Calculated properties

| Crystal | System | Theory | Work function [eV] |
|---|---|---|---|
| vanadium trichloride | two-dimensional crystal, biaxially strained in plane by +2.4% | BLYP | 5.95 |